Calculated properties

Crystal & Space group & Case & Method & Remark & Result \\
\hline
Zr4N3 & Cmmm & +2.4% biaxial strain in the (001) plane & r2SCAN & - & density of states within about 0.2 eV of the Fermi energy 0.431 states/eV per atom; energy relative to the unstrained structure 19.76 meV/atom; average in-plane stress (σ_xx + σ_yy)/2 (tensile > 0) 9.322 GPa \\
TaMo2Se6 & Cm & - & r²SCAN+D3(BJ) & - & density of states within about 0.2 eV of the Fermi energy 0.363 states/eV per atom \\
Sb2InSn & P4/mmm & - & optB88-vdW & doubtful: the k-mesh, or the interpolation on it, may be too coarse & density of states within about 0.2 eV of the Fermi energy 0.632 states/eV per atom; average Fermi velocity 7.307 10⁵ m/s \\
B31 RhGe & - & +1.5% shear strain between [010] and [001] & r2SCAN & - & density of states within about 0.2 eV of the Fermi energy 0.455 states/eV per atom; energy relative to the unstrained structure 0.871 meV/atom; shear component of the stress tensor 1.232 GPa \\
Nb3TaMo4 & P4/mmm & - & LDA & - & density of states within about 0.2 eV of the Fermi energy 0.621 states/eV per atom \\
Ca8Co & Fm-3m & - & r2SCAN & doubtful & density of states within about 0.2 eV of the Fermi energy 0.750 states/eV per atom \\
Co4Cu3 & I4/mmm & - & LDA & - & density of states within about 0.2 eV of the Fermi energy 1.091 states/eV per atom; electron spin polarization in an energy window around E_F -63.21 %; max. atomic spin moment m_s 1.456 μ_B \\
TiPd & P4/mmm & - & EV93 & - & density of states within about 0.2 eV of the Fermi energy 1.341 states/eV per atom; average Fermi velocity 3.488 10⁵ m/s \\